Simulation summary

| Formula | Space group | Functional | Colour CIELAB (L*) | Colour CIELAB (a*) | Colour CIELAB (b*) | Colour CIELAB (C*) |
|---|---|---|---|---|---|---|
| Sr₂ScNi₃As₄ | P-4m2 | r²SCAN | 66 | 3 | 0.00 | 3 |
| Zr₄CON₂ | P2/m | r²SCAN | 88 | -5 | 22 | 22 |
| BaPdIn3 | Cmcm | r²SCAN | 79 | 5 | 10 | 12 |
| La₂Pd₄AgGa₃ | P-4m2 | r²SCAN | 77 | 2 | 5 | 6 |
| La₃Rh₄Sn₄ | Immm | r²SCAN | 76 | 1 | 0.00 | 1 |
| Y2Ir2Si2C | C2/m | r²SCAN | 69 | 1 | -2 | 3 |
| Sc₄Pd₃Au₂ | C2/m | r²SCAN | 69 | 7 | 4 | 7 |
| NbCuAuZn | P4mm | r²SCAN | 77 | 0.00 | 4 | 4 |